With PBEsol, we obtain for a Si-for-In substitution (site 2 of 2) in In₂Ga₄BP₇ [Cm] (1 in 4) (remark: doubtful: it relaxed to a cell whose proportions differ from the given one's by over 8%) a calculated widest gap near the Fermi level of 0.761 eV and a calculated gap between filled and empty levels of 0.000 eV.

With r2SCAN+SOC, we obtain for rutile GeO2 [P42/mnm] a calculated widest gap near the Fermi level of 2.481 eV and a calculated gap between filled and empty levels of 2.481 eV. When GeO2 (P42/mnm) is measured, the band gap is 4.68 eV (rutile).

With PBEsol, we obtain for a Pb-for-Fe substitution (site 2 of 2) in Fe₃O₄ (iron(II,III) oxide) [Amm2] (1 in 18) (remark: doubtful: it relaxed to a cell whose proportions differ from the given one's by over 8%) a substitution energy of 2.06 eV.

With r2SCAN, we obtain for HfPt₂O₆ [P3̄1m] a lattice constant a of 5.187 Å, a lattice constant c of 4.394 Å, a density of 10.78 g/cm³, a mean distance to the nearest neighbour of 2.019 Å and a shortest distance between two atoms of 2.008 Å.

Calculations on a Bi-for-Se substitution (next to 1 Pt and 2 Sn) in Sn₂PtSe₆ [C2/m] (1 in 18) with HSE06 yield a calculated gap between filled and empty levels of 0.000 eV.

Calculations on SrRuRhSi₂ [I4̄m2] with LDA yield a density of states within about 0.2 eV of the Fermi level of 0.431 states/eV per atom.

Calculations on rhombohedral BiAlO3 [R3c] with r2SCAN+D3(BJ)-ATM+SOC yield a calculated widest gap near the Fermi level of 3.086 eV and a calculated gap between filled and empty levels of 3.086 eV.

Calculations on the (110) surface of GdP [Fm-3m] (10.0 Å film) with HSE06 yield a calculated band gap of 0.00 eV.

With optB88-vdW, we obtain for HfTiSi [Pnma] a density of states within about 0.4 eV of the Fermi level of 0.944 states/eV per atom.

With r2SCAN+D3(BJ)-ATM, we obtain for the (100) surface of InTaO4 [Cmmm] (13.5 Å film) a surface energy of 2.34 J/m2.

With MS1, we obtain for a neutral In antisite on the As site (site 3 of 5) in ordered In₀.₈Ga₀.₂As [Cm] (30-atom cell, from the pure elements) (remark: doubtful: it includes the strain energy of another functional's geometry) a formation energy of 2.18 eV.

With HSE06, we obtain for KNaMoO₂F₄(100) surface [P4/nmm] (12.0 Å film) a mean distance to the nearest neighbour of 1.977 Å, a distance between the film's outermost nuclei of 12.59 Å and a shortest distance between two atoms of 1.720 Å.

With HSE06, we obtain for a neutral P vacancy (5-fold site) in PaP2 [P4/nmm] (24-atom cell) a density of states within about 0.4 eV of the Fermi level of 0.539 states/eV per atom.

Calculations on the neutral Hf vacancy (next to 3 Co) in Hf₂CoNi₂Si₄ [P3m1] (36-atom cell) with r2SCAN yield a mean outward shift of the defect site's first shell of neighbours of -0.118 Å and a largest shift of a host atom of 0.146 Å.

Calculations on TiCoPt₂Al₂ [Pm] with r2SCAN yield a calculated band gap of 0.00 eV.

Calculations on Ag2PbSnCl6 [R3] with TASK yield a calculated widest gap near the Fermi level of 4.111 eV and a calculated gap between filled and empty levels of 4.111 eV.

Calculations on NiCu(101̄1) surface [R3̄m] (4.3 Å film) with HSE06 yield a density of states within about 0.2 eV of the Fermi level of 0.275 states/eV per atom, a spin polarisation near the Fermi level of -12.75 % and a largest spin moment on one atom of 1.095 μB.

With PBEsol, we obtain for a neutral In vacancy (site 3 of 4) in La3PdIn11 [P4/mmm] (30-atom cell, from the pure elements) a formation energy of 1.20 eV.

Calculations on VMoMnFeAl(112̄0) surface [R3m] (4.1 Å film) with HSE06 yield a density of states within about 0.2 eV of the Fermi level of 0.698 states/eV per atom.

Calculations on Ti₆TaCo₅(001) surface [Immm] (6.3 Å film) with r2SCAN (remark: doubtful) yield a calculated band gap of 0.00 eV.

With r2SCAN, we obtain for the (311) surface of Ag [Fm-3m] (4.9 Å film) a density of states within about 0.2 eV of the Fermi level of 0.294 states/eV per atom.

With PBEsol, we obtain for Ba2InTe4 [P21/m] an elastic Debye temperature of 154.3 K.

Calculations on AgIn₂AsSe₂(100) surface [I4̄m2] (8.5 Å film) with r2SCAN+D3(BJ)-ATM yield a surface energy of 0.54 J/m2.

Calculations on Al substituting for Si in LaRh6Si3Sb [P-6m2] (1 in 9) with r2SCAN+SOC (remark: doubtful: it includes the strain energy of another functional's geometry) yield a substitution energy of 0.15 eV.

Calculations on GeSi₅(101̄1) surface [R32] (11.1 Å film, hydrogen-capped) with LDA yield an ionization potential of 4.52 eV.

Calculations on Cs₂KIrF₆(110) surface [Fm3̄m] (12.8 Å film) with HISS yield a calculated smallest direct gap of 4.470 eV.

Calculations on AgAlSeS [I212121] with HSE06 (remark: doubtful: the cell is unstable against strain in DFT) yield a bulk modulus of 60 GPa.

With PBEsol, we obtain for MoPt₆Ni₅(001) surface [Immm] (17.1 Å film) a mean distance to the nearest neighbour of 2.581 Å, a distance between the film's outermost nuclei of 15.14 Å and a shortest distance between two atoms of 2.523 Å.

With BEEF-vdW, we obtain for Sc₃Co₂Pd [P4/mmm] a magnetic moment of 0.15 μB/atom.

Calculations on YLuO₃ [R3̄] with MACE-MPA-0 (machine-learned potential) yield a lowest optical phonon at the zone centre (negative if imaginary) of 117.2 cm⁻¹.

Calculations on a 2D slab of Nb₂Se₃ [P3m1] (1 layer) with HSE06+D3(BJ) (remark: doubtful: it includes the strain energy of another functional's geometry) yield a formation energy of -0.86 eV/atom.

With mTASK, we obtain for a neutral Pb interstitial in Pb₇S₅Se₂ [P1̄] (28-atom cell) (remark: doubtful) a calculated widest gap near the Fermi level of 0.720 eV.